- Sr2Bi2Ti2OF2 (I4/mmm): r²SCAN total magnetic moment per atom 0.00 μB per atom
- TlCaI2Br (Cmcm): vdW-DF-cx total magnetic moment per atom 0.00 μB per atom
- Pb3(AsO4)2 (R-3m): PBE total magnetic moment per atom 0.00 μB per atom
- Li2In2SiTe6 (Cc): r2SCANh total magnetic moment per atom 0.00 μB per atom